Calculated properties

compound; space group; system; method; remark; result
Ag1 Ga1 Ru1 Ti1; I-4m2; cell parameters taken from TiRuAgAl; GGA-PBEsol; -; "density of states within about 0.2 eV of the Fermi energy 0.619 states/eV per atom; mean Fermi speed 3.689 10⁵ m/s; VRH shear modulus G 25.74 GPa; polycrystalline Young's modulus (Hill) 73.55 GPa; elastic tensor component C11 204.3 GPa; elastic tensor component C12 202.5 GPa"
BeTe; F-43m; at 4 GPa; GFN1-xTB (tight binding); -; volume 20.6 Å^3/atom
Ga1 In3 P4; P-43m; -; GGA-PBEsol; -; "VRH shear modulus G 36.26 GPa; polycrystalline Young's modulus (Hill) 92.88 GPa; highest Γ-point phonon frequency of the simulation cell 327.2 cm-1; formation energy referenced to the F-43m phases of InP and GaP 16.00 meV/atom; Voigt-Reuss-Hill Poisson ratio ν_VRH 0.281; Vickers hardness (empirical model) 5.475 GPa"
B1 Ga1 In1 P3; Imm2; -; revTPSS; doubtful: it includes the strain energy of another functional's geometry; formation energy from the elements -0.02 eV per atom